Calculated properties

formula, space group, method, remark, electron effective mass m* [m_e]
KMg2Cd2As3, R-3m, mBEEF, -, 0.06
LaAlSeS, Pm, vdW-DF-C09, -, 0.39
CaIn2SnO6, R3, LDA, -, 0.24
Mg5OSe4, I-4m2, LDA, -, 0.17
Ba2SrLa3N3O3, Cm, r2SCAN, doubtful, 0.73
Lu2AlGaN4, C2/m, LDA, doubtful, 0.33
Ca2MgTeO6, C2/m, PBEsol, -, 0.53
Ga2TeS, P6_3mc, v2-sregTM, -, 0.22
NaLiCuPS4, I-4, HSEsol, -, 1.04
KIn2TaSe4, I-42m, r2SCAN, -, 1.06
HgMg3S3Te, R3m, r2SCAN, -, 0.17
Cs4Sn4BrCl11, Pm, r2SCAN, -, 0.91
BaMgS2O8, P-3m1, MS-B86bl, -, 0.52
Bi3SbO2Te4, Cm, r2SCAN+D3(BJ)-ATM, -, 0.21
Sr2SbSnP, P21/m, r2SCAN, -, 0.20
CsRb3S2, P-4m2, r2SCAN, -, 0.36